| Compound | Symmetry | Theory | Average volume per atom [Å^3/atom] |
|---|---|---|---|
| Cs1 F3 Nb1 | Pm3̄m | DFT (PBEsol) | 16.2 |